Computed values

DFT (LDA) run on CsTlAg2Br4 (space group I222) finished: V/N = 29.7 Å^3/atom
DFT-PBEsol run on orthorhombic SrCaGeO4 (space group Cmcm, No. 63) finished: V/N = 12.3 Å^3/atom
OFR2 run on rhombohedral WAl5 (space group R32, No. 155), biaxially strained by -2% in the (10-10) plane finished: V/N = 14.6 Å^3/atom
DFT-r2SCAN run on tetragonal ordered AuIn0.5Ga0.5Te2 (space group I-42m, No. 121) finished: V/N = 31.7 Å^3/atom
r²SCAN+rVV10 run on La4PtNi2Pd (space group Pmm2) finished: V/N = 23.8 Å^3/atom
DFT-r2SCAN run on orthorhombic Na2HgSnS2Te2 (space group Fmm2, No. 42), +0.5% uniaxial deformation along [001] finished: V/N = 32.4 Å^3/atom
PET-OMAD-S (machine-learned potential) run on cubic ZnRhTe (space group F-43m, No. 216), biaxially strained by -1.2% in the (110) plane finished: V/N = 18.8 Å^3/atom
PET-OMAD-S (machine-learned potential) run on orthorhombic V4CuNi3 (space group Fmm2, No. 42), biaxially strained by -0.75% in the (001) plane finished: V/N = 11.5 Å^3/atom